DFT results

Calculations on CdI2-type silicon disulfide (space group P-3m1) (+1% uniaxial strain along [11-20], other dimensions held) with r²SCAN+D3(BJ) yield a ΔE vs. the undeformed cell of 1.189 meV per atom and a σ (uniaxial, tension positive) of 2.076 GPa. With r²SCAN+rVV10, we obtain for Pb1 Pt1 S2 Se1 (space group C2/m) a minimum optical phonon frequency ω_min at the Γ point (imaginary modes negative) of 15.56 1/cm. Calculations on Ta2Se (space group P4/nmm) with r²SCAN+rVV10 yield an average DOS within approximately ±0.2 eV of the Fermi level of 0.604 states/eV per atom. Calculations on Au1 La1 Pb1 (space group P63mc) with r2SCAN yield a B0 of 68 GPa.